We ran HSE on As on O's site in monoclinic ZrO2 in P21/c (on the O site with 3 Zr neighbours at a mean 2.09 Å, net spin 1 μB at charge 0 and 0 μB at charge -1) (remark: it has rearranged away from the named sites; one charge is never the lowest (negative U); such values missed their lab check) and found that its 0 K emission peak width (FWHM) for capture of a CBM electron by the 0 charge state is 0.49 eV. We ran DD-r²SCAN on a substitutional Mo impurity at the Ga site in monoclinic gallium oxide (on Ga bonded to 6 O at 2.00 Å on average, magnetization 1 μB per cell at charge +2 and 2 μB per cell at charge +1) (remark: the host also self-traps holes; such values missed their lab check) and found that its PL band width W(0 K) for hole capture by the +1 state is 0.55 eV.